BaF2(111), reaction BaCl* + F* + HCl(g) → BaCl2* + HF(g) at a top Ba atom (originally bonded to 7 F), 1.48 nm² cell by RPBE//r2SCAN+rVV10 (remark: not checked against measurements) → reaction energy of the ligand's uptake -0.04 eV
GaN, tungsten-on-gallium substitution (W_Ga), charge +1, spin 1, about C3v symmetry, nucleus: Ga with 4 N at 1.93 to 1.98 Å, 3.24 Å from the atom with the most spin, mean of 6 alike by HSE06 → quadrupole coupling eQVzz/h of ⁶⁹Ga 13.7 MHz, field-gradient asymmetry η 0.45, net spin on the atom (in its Voronoi cell) 0.014 electrons, net s spin on the atom (in its PAW sphere) 0.006 electrons, net p spin on the atom (in its PAW sphere) 0.009 electrons, net d spin on the atom (in its PAW sphere) 0.001 electrons
reactant adduct in the vapor-phase ligand-exchange step CoCl2 + Zn(C2H5)2 → Co(C2H5)Cl + Zn(C2H5)Cl, quartet electronic state by ωB97X-D3(BJ) → entropy at 298 K and 1 bar relative to the separated reactants -151.2 J/(mol K), Co-C distance (additional bond between the two reactants) 2.50 Å, Co-C Mayer bond order (additional bond between the two reactants) 0.23, total Hirshfeld charge on the first reactant's atoms -0.05 e, net spin population on the first reactant's atoms 2.93
gas-phase dissociative ionization e⁻ + CoCp(NH3) → Co(NH3) + Cp⁺ + 2 e⁻ by CCSD(T)//ωB97X-D3(BJ) (remark: not checked against measurements; a large triples correction; a ground state's spin is unsure) → thermochemical threshold energy at 0 K 12.34 eV
TiB2 (P6/mmm), AlB2-type crystal, [0001] tensile test, cell otherwise free to relax by r2SCAN → volume change (at 15% tensile strain) 12.0 %, volume change (at 17.5% tensile strain) 14.1 %, volume change (at 20% tensile strain) 16.1 %, volume change (at 22.5% tensile strain) 18.2 %, volume change (at 25% tensile strain) 20.4 %
Cu (Fm-3m), ordered alloy with zirconium at a site fraction x = 1/16 on the copper sublattice, neutral Cu15Zr cell of space group Fmmm, uniaxial tension along [110], other stress components relaxed by r2SCAN → volume change (at 7.5% tensile strain) 1.2 %, volume change (at 10% tensile strain) 0.7 %
step MoO2F2* + Zn* → MoO2F* + ZnF* on Mo(110) with a preadsorbed Zn coverage of 14.3 nm⁻², supercell area of 1.12 nm² by RPBE//rev-vdW-DF2 (remark: the barrier may be too low, as DFT didn't follow the whole path; only an estimate, as no saddle converged) → activation barrier from the separately adsorbed reactants 0.30 eV
oxygen vacancy near the interface between HfO2 and Ga-terminated GaAs(001), 4.4 Å into the amorphous HfO2 from interface 2, the lower cation-terminated (001) face of GaAs against HfO2, at a site bonded to 3 Hf by r2SCAN (remark: one site in one model; a lower structure may be missing; the same calculation in HSE06 missed its lab check) → effective correlation energy U (charge +1) 0.25 eV
HfO2 (polar orthorhombic, No. 29) doped with Y on 6.25% of cation sites and H on 3.12% of anion sites, zero external stress, one special quasi-random Hf30Y2O62H2 cell, domain-wall-free switching with interchange of the spacer and polar layers by r2SCAN (remark: not checked against measurements) → energy of the reversed state relative to the start, with the dopants left in place 24.2 meV per formula unit, spontaneous polarization (half the charge switched along c) 49.0 μC/cm²
reaction N2H4* → 2 NH2* on Ru(10-15) precovered with 1.8 PhEt per nm², 1.69 nm² cell, PhEt: ethylbenzene by rev-vdW-DF2 (remark: this method missed its lab check on clean surfaces' barriers) → activation barrier from the adsorbed reactant 0.35 eV, reverse activation barrier from the separately adsorbed products 2.95 eV
CH3C on θ-CuAl2(101), Al/Cu termination by RPBE//rev-vdW-DF2 (remark: the same calculation in rev-vdW-DF2 missed its lab check) → formation energy (against CH4(g) and H2(g)) 3.00 eV
Bi6 cluster on freestanding monolayer MoS2 with one in 16 top S atoms missing, before reaction with the surface by rev-vdW-DF2 (remark: the same calculation in r2SCAN+rVV10 missed its lab check; only one of the forms has an atom in the vacancy; the flat form isn't level) → energy of the heaped or upright form less the flat-lying form -3.06 eV